Computed values

PBE predicts that Sc2MnS4 (scandium manganese sulfide) (No. 227) has a net moment of 0.71 μB per atom. LDA gives VNiSi (vanadium nickel silicide) (No. 216) (same cell size and shape as TaNiSi) a net moment of 0.31 μB per atom. optB88-vdW predicts that the Ni-Pd-Sn compound Ni2PdSn (No. 225) (same cell size and shape as Ni2CuSn) has a net moment of 0.00 μB per atom. LDA predicts that the Fe-Pt-Ni compound Fe2PtNi (No. 47) (uniaxially strained by +2.4% along [010]) has a net moment of 1.56 μB per atom. PBEsol predicts that LiFeS2O8 (No. 12) (biaxially strained by +1.5% in the (100) plane) has a net moment of 0.42 μB per atom. r²SCAN gives manganese silicon nitride (No. 33) (+3.6% (001) biaxial strain, out-of-plane dimension fixed) a net moment of 0.00 μB per atom. PBEsol gives HfWTi2O8 (Imm2) (-0.8% uniaxial strain along [010]) a net moment of 0.14 μB per atom. PBE+U predicts that KCo4SbO7 (No. 36) has a net moment of 0.00 μB per atom.